DFT results

| Crystal | Case | Theory | Remark | Result |
|---|---|---|---|---|
| short-circuited Mo(110)/ZrO2(001)/Mo(110) capacitor with a polar Pca2_1 film | 8 cation planes thick, bcc Mo strained to fit the film, abrupt single-domain model, polarization counted from cubic fluorite, with 1/2 O removed and 1/2 F added for each outermost cation at its top interface, polarized away from the top interface, at the interface that the polarization points toward | r²SCAN+rVV10 | not checked against measurements; the film reconstructed here | d(outermost film cations–first electrode plane) 2.57 Å; electrode rumpling (first atomic layer) 0.31 Å; total Bader charge in the interface-side half of the electrode slab 0.44 e/nm²; mean Bader charge on the outermost oxygen atoms of the film -1.26 e; greatest out-of-plane protrusion of the film's O atoms past its interfacial cation layer 1.12 Å |
| wurtzite-type Al0.67Sc0.33N(0001) capacitor with Ti-terminated TiN(111) electrodes at zero bias | 8 cation planes thick, ordered alloy with zigzag chains of the rarer cation, rock-salt TiN strained to fit the film, single domain, with Al in place of the metal of the electrode's first plane at its top interface, polarized away from the top interface, at the interface that the polarization points away from | r²SCAN+rVV10 | not checked against measurements; the electrode is strained by up to 5.6%; an interface reacted | d(outermost film cations–first electrode plane) 2.35 Å; electrode rumpling (first atomic layer) 0.14 Å; total Bader charge in the interface-side half of the electrode slab 16.32 e/nm²; mean Bader charge on the outermost nitrogen atoms of the film -2.26 e; greatest out-of-plane protrusion of the film's N atoms past its interfacial cation layer 1.27 Å |
| shorted MIM capacitor with a wurtzite Al0.86Sc0.14N(0001) dielectric and Ir(111) electrodes | film 8 cation planes thick, ordered alloy with zigzag chains of the rarer cation, fcc Ir electrodes strained to fit it, ideal sharp interfaces, uniformly polarized single domain, at the interface the polarization points away from | r²SCAN+rVV10 | not checked against measurements | d(outermost film cations–first electrode plane) 2.61 Å; electrode rumpling (first atomic layer) 0.30 Å; total Bader charge in the interface-side half of the electrode slab 1.62 e/nm²; mean Bader charge on the outermost nitrogen atoms of the film -1.94 e; greatest out-of-plane protrusion of the film's N atoms past its interfacial cation layer 0.54 Å |
| short-circuited capacitor of wurtzite Al0.67Sc0.33N (0001) between a Mo(110) bottom electrode and a W(110) top electrode | 8 cation planes thick, ordered alloy with zigzag chains of the rarer cation, bcc Mo and bcc W strained to fit the film, abrupt single-domain model, polarized away from the top interface, at the interface that the polarization points away from | r²SCAN+rVV10 | not checked against measurements | d(outermost film cations–first electrode plane) 2.57 Å; electrode rumpling (first atomic layer) 0.26 Å; total Bader charge in the interface-side half of the electrode slab 3.29 e/nm²; mean Bader charge on the outermost nitrogen atoms of the film -2.01 e; greatest out-of-plane protrusion of the film's N atoms past its interfacial cation layer 0.91 Å |
| a shorted capacitor of polar (Pca21) HfO2 (001) between Ti-ended TiN(111) electrodes | 8 cation planes thick, rock-salt TiN strained to fit the film, abrupt single-domain model, polarization counted from cubic fluorite, with 1/2 F added for each outermost cation at its top interface, polarized away from the top interface, at the interface that the polarization points away from | r²SCAN+rVV10 | not checked against measurements | d(outermost film cations–first electrode plane) 2.89 Å; electrode rumpling (first atomic layer) 0.21 Å; total Bader charge in the interface-side half of the electrode slab 7.38 e/nm²; mean Bader charge on the outermost fluorine atoms of the film -0.82 e; mean Bader charge on the outermost oxygen atoms of the film -1.37 e; greatest out-of-plane protrusion of the film's F atoms past its interfacial cation layer 1.12 Å |